First-principles data

Q: What does r²SCAN+rVV10 give for a surface W atom (bonded to 10 W, and to O of the adsorbate; 0.1 Å above the adsorbate-free surface's top heavy atom) beside intact adsorbed EtOH on bare W(110) (coverage 0.88 per nm²)?
A: The shortest W–W bond length is 2.75 Å, the maximum W–W bond length is 3.19 Å and the d(W–O_ads) is 2.20 Å.